{"compound": "Hg1 Ir7", "space_group": "Fm-3m", "system": "(111)-plane biaxial strain: -1%", "method": "DFT-r2SCAN", "power reflection coefficient at 589 nm [%]": 75.66, "real part of the complex refractive index at 589 nm": 2.424, "optical constant k at λ = 589 nm": 5.303, "real part of the complex refractive index at 193 nm": 1.179, "optical constant k at λ = 193 nm": 1.835}
{"compound": "As1 P1 Sb2 Sc4", "space_group": "P-3m1", "method": "DFT-PBEsol", "average DOS within approximately ±0.2 eV of the Fermi level [states/eV per atom]": 0.334, "modulus of rigidity (Hill average) [GPa]": 44.45, "aggregate Young's modulus Y (VRH) [GPa]": 113.4, "elastic modulus C11 [GPa]": 119.7, "elastic modulus C12 [GPa]": 53.52, "elastic modulus C13 [GPa]": 69.97}
{"compound": "Bi2 In5 P1 Sb2", "space_group": "I-4m2", "method": "DFT-r2SCAN", "theoretical density [g/cm3]": 6.120, "average nearest-neighbor distance ⟨dNN⟩ [Å]": 2.795, "unit-cell parameter a [Å]": 4.596, "lattice parameter c [Å]": 32.54, "average distance from the In site to its 4 nearest neighbors [Å]": 2.819}
{"compound": "S2 Se4 Ta1 Ti2", "space_group": "Cm", "system": "(001)-plane biaxial strain: -1.5%", "method": "PBEsol+DMFT", "maximum long-time d-shell magnetic moment in the paramagnetic phase [μB]": 0.119, "largest equal-time local magnetic moment of any d shell [μB]": 1.502, "ratio of the quasiparticle effective mass to the band mass": 1.095}
{"compound": "Al3 Cd2 Ga1 Se8", "space_group": "C2", "method": "DFT-r2SCAN", "E_f [eV atom⁻¹]": -0.92}
{"compound": "Cd1 Pb2 Sn1 Te4", "space_group": "R3m", "system": "30% unlike-species pairs, R3m ordering", "method": "DFT-HSE06", "theoretical band gap [eV]": 0.53}
{"compound": "Mo1 Ti3 Zn2", "space_group": "Cmmm", "method": "DFT-PBEsol", "average DOS within approximately ±0.2 eV of the Fermi level [states/eV per atom]": 0.914, "modulus of rigidity (Hill average) [GPa]": 45.46, "aggregate Young's modulus Y (VRH) [GPa]": 123.0, "νH": 0.352, "longitudinal wave speed cL in a polycrystal [km s⁻¹]": 5.420, "transverse elastic wave velocity in the polycrystal [km s⁻¹]": 2.588}
{"compound": "La2Mo2C3", "space_group": "C2/m", "method": "TPSS", "average DOS within approximately ±0.2 eV of the Fermi level [states/eV per atom]": 0.409}
{"compound": "ordered Sn0.5Ge0.5Se", "space_group": "R-3m", "system": "uniaxial ε_[11-20] = +3%, ε⊥ = 0", "method": "PET-OMat-S (machine-learned potential)", "total energy per atom referenced to zero strain [meV/atom]": 5.511, "axial stress under uniaxial loading (tensile positive) [GPa]": 2.295}
{"compound": "Eu2AuZn2Sb3", "space_group": "P63/mmc", "system": "at 0.5 GPa", "method": "BEEF-vdW", "theoretical band gap [eV]": 0.00}
{"compound": "Mo5 Nb1 Ta1 Ti1", "space_group": "I4mm", "method": "PET-OMat-S (machine-learned potential)", "modulus of rigidity (Hill average) [GPa]": 58.18, "aggregate Young's modulus Y (VRH) [GPa]": 159.9, "elastic modulus C11 [GPa]": 286.6, "elastic modulus C12 [GPa]": 197.0, "elastic modulus C13 [GPa]": 152.4, "elastic modulus C33 [GPa]": 324.7}
{"compound": "Cd6 S1 Se3 Te2", "space_group": "P3m1", "method": "DFT-r2SCAN", "theoretical density [g/cm3]": 6.830, "average nearest-neighbor distance ⟨dNN⟩ [Å]": 2.866, "unit-cell parameter a [Å]": 4.081, "lattice parameter c [Å]": 20.20, "avg. 1NN shell distance (Cd site) [Å]": 2.878}
{"compound": "Ge2 O8 Si1 Sn1", "space_group": "Pmmm", "method": "DFT-HSE06", "theoretical direct gap Eg,dir [eV]": 3.564}
{"compound": "Cs2 F4 O2 Te1", "space_group": "I4/mmm", "system": "under 3 GPa", "method": "DFT-r2SCAN", "theoretical direct gap Eg,dir [eV]": 3.927}
{"compound": "Lu1 N2 Y1", "space_group": "P-3m1", "system": "under 12 GPa", "method": "DFT-r2SCAN", "unit-cell parameter a [Å]": 3.343, "lattice parameter c [Å]": 16.39, "theoretical density [g/cm3]": 9.170, "average nearest-neighbor distance ⟨dNN⟩ [Å]": 2.361, "minimum first-shell distance around Lu [Å]": 2.345, "longest Lu bond length in the first coordination shell [Å]": 2.346}
{"compound": "Al1 Fe7", "space_group": "I4/mmm", "system": "(001)-plane biaxial strain: +1.2%", "method": "DFT-PBEsol", "average DOS within approximately ±0.2 eV of the Fermi level [states/eV per atom]": 1.139, "spin polarisation near the Fermi level [%]": 6.81, "highest spin moment of any atom [μB]": 2.242, "spin-orbit-induced magnetic anisotropy energy (positive for an easy axis) [meV/atom]": -0.010, "Ku [MJ/m³]": -0.146, "orbital moment m_orb of the most strongly magnetic element [μB]": 0.051}